Calculated properties

With r2SCAN on r2SCAN+rVV10 geometries, we obtain for an O atom (bonded to H and C; donating an H bond to O) of intact adsorbed acetic acid on fluorinated m-HfO2(001) with 7.6 bridging F/nm² (adsorbed at a surface density of 0.95 × 10¹⁴ per cm²) (remark: one of several forms of this termination; the surface is metastable, as it has a lower form) an O Bader charge (ground state) of -1.22 e, a q_Bader(O) with the core hole (hole charge included) of -0.70 e and an adsorbate's uptake of Bader electrons in response to core ionisation (overstates the charge transfer) of 0.16. With DFT-r2SCAN, we obtain for Ge on Zr's site next to Ti on Zr's site in monoclinic ZrO2 (P21/c) (charge -2, atom: O with 1 Ti at 1.85 Å, 1 Ge at 2.02 Å and 1 Zr at 2.18 Å, 1.9 Å from the defect) a net Bader charge on O in the ground state of -1.20 e and a Δq_Bader(O) relative to the pristine bulk of 0.10 e. With r2SCAN on r2SCAN+rVV10 geometries, we obtain for a surface O atom (bonded to H and 2 La, and to Hf of the adsorbate; 0.2 Å above the adsorbate-free surface's top heavy atom) beside the adsorbed product of the step O-Hf(NEtMe)3* + H2O → O-Hf(NEtMe)2(OH)* + HNEtMe (earlier: Hf(NEtMe)4 binds at O-H and loses NEtMe as HNEtMe) on (0001) face of hexagonal-phase La2O3 after hydroxylation, with OH at an areal density of 10.0 nm⁻² (adsorbed at a surface density of 0.83 × 10¹⁴ per cm²) (remark: one of several forms of this termination; the surface is metastable, as it has a lower form; the product may have lower forms) an O Bader charge (ground state) of -1.34 e.